DFT results

At the HSEsol level, the (0001) face of Mg4Cu2Zn (R-3m, no. 166) (7.0 Å film) (remark: doubtful) shows a density of states within about 0.2 eV of the Fermi level of 0.331 states/eV per atom. According to DFT (LDA), the (11-20) face of CoPt2Cu (R-3m, no. 166) (13.4 Å film) has a work function of 5.0 eV. According to HISS, a film with its surfaces parallel to the (111) planes of V (about 8 Å thick, with Ta for the outermost V) has a density of states within about 0.2 eV of the Fermi level of 1.113 states/eV per atom. According to PET-OMat-S (machine-learned potential), the point defect La_Nb in β-Nb2C (1 in 18) has a substitution energy of 3.0 eV. According to PET-MAD-S 1.6 (machine-learned potential), the (11-20) face of Hf2GaN (R3m, no. 160) (9.5 Å film) has a surface energy of 2.0 J/m². At the AM05 level, C54 TiSi2 shows a density of states within about 0.4 eV of the Fermi level of 0.367 states/eV per atom. At the DFT-PBEsol level, the (100) surface of HfRuPdGa (I-4m2) (10.5 Å film) shows a work function of 4.3 eV. According to hybrid DFT (HSE06), the (11-20) surface of NiAs-type BaO (P63/mmc) (15.0 Å film) has a surface energy of 0.6 J/m². At the hybrid DFT (HSE06) level, the point defect Ag_Mo in rocksaline MgMoN2 (1 in 8) (remark: doubtful: the moment doesn't fit the electron count, so bands are partly filled on this k-mesh) shows a computed gap between filled and empty levels of 0.000 eV, a net spin moment of the cell of 3.444 μB and a largest spin moment on one atom of 0.411 μB. At the DFT (r2SCAN) level, Mn3FeCo4 (P4/mmm) shows a density of states within about 0.4 eV of the Fermi level of 0.651 states/eV per atom, a spin polarisation near the Fermi level of 53.99 % and a largest spin moment on one atom of 3.181 μB. According to HSE06+D3(BJ), a two-dimensional structure of Hf4VS8Se2 (Cm, no. 8) (2 layers) (remark: doubtful: the reference from which the result counts may be unsound) has an ionization potential of 6.5 eV. According to SOGGA, the point defect Ni_Ge in LaZn2GaGe (Cmme, no. 67) (1 in 6) (remark: doubtful: it includes the strain energy of another functional's geometry) has a substitution energy of 0.6 eV. According to DFT-PBEsol, the neutral point defect V_Si (site 3 of 3) in Y2Co4Si3P (P4mm, no. 99) (40-atom cell) has a mean outward shift of the defect site's first shell of neighbours of -0.032 Å and a largest shift of a host atom of 0.074 Å. At the EAM (force field) level, TaNi5 (Cmmm, no. 65) (remark: without LO-TO splitting) shows a highest zone-center phonon frequency of 302 cm⁻¹. According to DFT-PBEsol, the (001) surface of AgCu3 (Imma) (7.4 Å film) (remark: doubtful) has a density of states within about 0.2 eV of the Fermi level of 0.394 states/eV per atom. At the DFT (LDA) level, ScZrSe3 (P-6c2) (remark: doubtful: it includes the strain energy of another functional's geometry) shows a formation energy of -1.6 eV per atom. According to r2SCAN+rVV10, the (100) face of BaPdAlSi2 (I-4m2, no. 119) (8.6 Å film) has a density of states within about 0.2 eV of the Fermi level of 0.377 states/eV per atom. At the DFT (r2SCAN) level, the (11-20) face of SrAuBi (P63mc, no. 186) (4.8 Å film) shows an ionization potential of 3.9 eV. According to DFT (r2SCAN), the (0001) face of VRh3 (P63/mmc, no. 194) (10.7 Å film) has a density of states within about 0.2 eV of the Fermi level of 1.093 states/eV per atom. According to r2SCAN+D3(BJ), InAl5Te3Se3 (Cm, no. 8) has a hole mass (harmonic mean over directions) of 0.787 m_e. According to HSEsol, the point defect Br_Cl in double perovskite Cs2NaTbCl6 (1 in 18) has a computed gap between filled and empty levels of 5.922 eV, a net spin moment of the cell of 18 μB and a largest spin moment on one atom of 5.964 μB. According to DFT-PBEsol, Cs2AgCuBr5Cl (I4mm, no. 107) has a formation energy of -1.1 eV per atom. According to HISS, the (100) face of Ta5Au (Cmmm, no. 65) (6.9 Å film) (remark: doubtful: it includes the strain energy of another functional's geometry) has a surface energy of 2.9 J/m². According to AM05, Cs2RbNbOF5 (I4mm, no. 107) (remark: doubtful: it includes the strain energy of another functional's geometry) has a formation energy of -2.9 eV per atom.